Computed values

PBE0-D3(BJ) predicts that the gas-phase reaction SiCl3(OH) → SiCl3 + OH has a reactant Si-O distance to the leaving group of 1.616 Å, a total WMBO to the leaving ligand of 0.81, a relaxed bond stiffness (inverse compliance) of the bond being cleaved of 520 N/m, a q_Bader(leaving ligand) in the reactant of -0.80 e and a vertical bond dissociation energy, electronic energy only of 527 kJ/mol.